Calculated properties

PBEsol + non-self-consistent spin-orbit coupling on rescaled r2SCAN geometries run on TaSi2 (tantalum disilicide) (#180) (remark: not checked against measurements) finished: bulk ballistic conductance per area at 300 K (along [0001]) = 0.337 ×10¹⁵ S/m²
r²SCAN run on Pd2Al3 (#164) (remark: not checked against measurements) finished: bulk ballistic conductance per area at 300 K (along [0001]) = 0.435 ×10¹⁵ S/m²
RPBE on rescaled r2SCAN geometries run on Ta2N (tantalum heminitride) (#164) (remark: not checked against measurements) finished: bulk ballistic conductance per area at 300 K (along [1-210]) = 0.679 ×10¹⁵ S/m²
r²SCAN run on Al3Ir (P63/mmc) (remark: not checked against measurements) finished: bulk ballistic conductance per area at 300 K (along [1-100]) = 0.234 ×10¹⁵ S/m²